Calculated properties

crystal	symmetry	case	functional	remark	result
Al4Sb3As	P-43m, no. 215	oxygen at an interstitial site, ordered alloy	DD-RSH-CAM	a lower state may be missing; a further charge may be stable; this method missed its lab check	highest stable charge 1 e; lowest stable charge -2 e
carbon (C)	Fd-3m, no. 227	beryllium-sulfur pair (Be_{C}–S_{C}), ground-state configuration in each charge state	hybrid DFT (HSE06)	-	lowest principal value of the elastic dipole (positive if it expands the crystal) (charge 0) 23.8 eV; middle principal value of the elastic dipole (positive if it expands the crystal) (charge 0) 32.5 eV; highest principal value of the elastic dipole (positive if it expands the crystal) (charge 0) 32.5 eV
the reaction Rh(cod)(Cp)* → Rh(cyclo[CH2CH2CHCHCH2CHCHCH])(Cp)* + H* on Rh(211) precovered with 1.1 (Cp) per nm²	-	1.78 nm² cell, cod: 1,5-cyclooctadiene	rev-vdW-DF2	this method missed its lab check on clean surfaces' barriers	energy of the transition state relative to the gas-phase reactant -1.97 eV; energy of the transition state less that on the clean surface, both relative to the gas 0.76 eV
one S guest atom on free-standing monolayer 1H-WSe2 with a top-and-bottom pair of V_Se (closest possible)	-	-	r²SCAN+rVV10	barely checked against measurements	binding energy (at its deepest site, against the free atom, positive if bound) 5.96 eV; energy relative to an adatom on the pristine sheet (at its deepest site) -4.34 eV